ωB97M-V/SMD//B3LYP-D4 run on NH₃-aided aqueous reaction of water with the GaN model cluster Ga(OH)₂(H₂O)-NHGa(OH)₂(H₂O) that breaks the Ga–N bond, hydrolysis reaction, 3 additional explicit waters, etchant concentration 1 mol/L (remark: this method missed its lab check; the metal has fewer neighbors than in many solids, so may react far more easily than its film; the metal may hold too few waters; ωB97M-V's barriers on metals are below measured ones; forms with a further bridge, which can be much lower, were left out) finished: activation free energy at 25 °C (largest rise from the reactants or any earlier minimum) = 65.1 kJ/mol, log10 of the Eyring rate constant per bond (s⁻¹) at 25 °C and 1 M etchant = 1.4
PBE0-D3(BJ)/SMD//B3LYP-D4 run on oxidative attack of aqueous H₂O₂, accompanied by the H₃O⁺ ion, on the Ga–As bond of the Ga(OH)₂(H₂O)-AsH₂ cluster representing GaAs, 3 additional explicit water molecules, 1 M preassociated etchant, stepwise oxidation (remark: this method missed its lab check; B3LYP-D4 and ωB97M-V disagree, so the saddle may be misplaced; the metal has fewer neighbors than in many solids, so may react far more easily than its film; the metal may hold too few waters; ωB97M-V's barriers on metals are below measured ones) finished: activation free energy at 25 °C (largest rise from the reactants or any earlier minimum) = 97.0 kJ/mol, base-10 logarithm of the per-bond Eyring rate in s⁻¹ at 25 °C and a pre-associated etchant concentration of 1 mol L⁻¹ = -4.2
r²SCAN-D4/SMD//B3LYP-D4 run on the aqueous cleavage of the Si-N bond of Si(NH2)3-N(CH3)2 (a cluster model of SiCN) by H3PO4, 3 further explicit waters, etchant at 1 mol/L, associative path (remark: this method missed its lab check; probably overstates the barrier, as another protonated group would leave first; ωB97M-V's Si-N barriers are far below those from measured etch rates) finished: activation free energy at 25 °C (largest rise from the reactants or any earlier minimum) = 48.1 kJ/mol, log10 of the Eyring rate constant per bond (s⁻¹) at 25 °C and 1 M etchant = 4.4
ωB97M-V/C-PCM//B3LYP-D4 run on oxidative attack of H₂O₂ on the Si–Si bond of SiH₂F–SiH₃ (a cluster representing silicon) in water, multistep oxidation in 1 M etchant with 3 extra explicit solvent waters (remark: this method missed its lab check) finished: activation free energy at 25 °C (largest rise from the reactants or any earlier minimum) = 98.5 kJ/mol, log10 of the Eyring rate constant per bond (s⁻¹) at 25 °C and 1 M etchant = -4.5
PBE0-D3(BJ)/SMD//B3LYP-D4 run on the aqueous cleavage of the Nb-O bond of NbO(OH)2-ONbO(OH)2 (a cluster model of Nb2O5) by HF, 3 further explicit waters, etchant at 1 mol/L, a path on which the metal first binds the new group (remark: this method missed its lab check; a lower path may exist; the metal has fewer neighbors than in many solids, so may react far more easily than its film; the metal may hold too few waters; ωB97M-V's barriers on metals are below measured ones; forms with a further bridge, which can be much lower, were left out) finished: Gibbs free energy barrier at 25 °C (largest rise from the reactants or any preceding minimum, including off-path minima) = 69.1 kJ/mol, log10 of the Eyring rate constant per bond (s⁻¹) at 25 °C and 1 M etchant = 0.7
LC-ωPBE-D3(BJ)/SMD//B3LYP-D4 run on the aqueous cleavage of the Si-O bond of SiF2-O in the ring SiF2O(SiH2O)4 (a cluster model of SiO2) by water, 3 further explicit waters, in pure water, associative path (remark: this method missed its lab check) finished: activation free energy at 25 °C (largest rise from the reactants or any earlier minimum) = 40.7 kJ/mol, log10(k_Eyring/s⁻¹) per bond at 25 °C in pure water = 5.7
ωB97M-V/SMD//B3LYP-D4 run on the aqueous cleavage of the Ge-H bond of GeH(GeH3)2-H (a cluster model of germanium) by OH⁻, 6 further explicit waters, etchant at 1 mol/L, direct path with no adduct (remark: this method missed its lab check; ωB97M-V's barriers for Ge and SiGe are far above those from measured etch rates) finished: activation free energy at 25 °C (largest rise from the reactants or any earlier minimum) = 117.0 kJ/mol, log10 of the Eyring rate constant per bond (s⁻¹) at 25 °C and 1 M etchant = -7.7, log10 of the dilute-limit bimolecular TST rate constant per bond in M⁻¹ s⁻¹ at 25 °C = -7.7
ωB97M-V/C-PCM//B3LYP-D4 run on the aqueous cleavage of the Si-Ge bond of SiH(GeH3)2-GeH3 (a cluster model of SiGe) by HF, 3 further explicit waters, etchant at 1 mol/L, an alternative to the lowest path found, direct path with no adduct (remark: this method missed its lab check; ωB97M-V's barriers for Ge and SiGe are far above those from measured etch rates) finished: activation free energy at 25 °C (largest rise from the reactants or any earlier minimum) = 119.0 kJ/mol
ωB97M-V/C-PCM//B3LYP-D4 run on the aqueous cleavage of the Si-O bond of Si(OH)2-O in the ring Si(OH)2O(SiH2O)3 (a cluster model of SiO2) by water, 3 further explicit waters, in pure water, associative path (remark: this method missed its lab check) finished: activation free energy at 25 °C (largest rise from the reactants or any earlier minimum) = 95.9 kJ/mol, log10(k_Eyring/s⁻¹) per bond at 25 °C in pure water = -4.0
DLPNO-CCSD(T)/CBS//B3LYP-D4 plus ωB97M-V/SMD solvation run on the aqueous cleavage of the Si-O bond of Si(CH3)2F-OSiH3 (a cluster model of a low-k organosilicate) by OH⁻, 3 further explicit waters, etchant at 1 mol/L, associative path (remark: this method missed its lab check) finished: activation free energy at 25 °C (largest rise from the reactants or any earlier minimum) = 54.9 kJ/mol, log10 of the Eyring rate constant per bond (s⁻¹) at 25 °C and 1 M etchant = 3.2
r²SCAN-D4/SMD//B3LYP-D4 run on the aqueous cleavage of the Zr-O bond of Zr(OH)3-OSi(OH)3 (a cluster model of a silicate of Zr) by HCl, 3 further explicit waters, etchant at 1 mol/L, its parts already together, a path on which the metal first binds the new group (remark: this method missed its lab check; the vibrations don't confirm a saddle; the metal has fewer neighbors than in many solids, so may react far more easily than its film; the metal may hold too few waters; ωB97M-V's barriers on metals are below measured ones; forms with a further bridge, which can be much lower, were left out) finished: activation free energy at 25 °C (largest rise from the reactants or any earlier minimum) = 62.5 kJ/mol, base-10 logarithm of the per-bond Eyring rate in s⁻¹ at 25 °C and a pre-associated etchant concentration of 1 mol L⁻¹ = 1.8
LC-ωPBE-D3(BJ)/SMD//B3LYP-D4 run on the aqueous cleavage of the W-O bond of WO2(OH)-OWO2OH (a cluster model of WO3) by water, 3 further explicit waters, in pure water, hydrolysis (remark: this method missed its lab check; the metal has fewer neighbors than in many solids, so may react far more easily than its film; the metal may hold too few waters; ωB97M-V's barriers on metals are below measured ones; forms with a further bridge, which can be much lower, were left out) finished: activation free energy at 25 °C (largest rise from the reactants or any earlier minimum) = 50.2 kJ/mol, log10(k_Eyring/s⁻¹) per bond at 25 °C in pure water = 4.0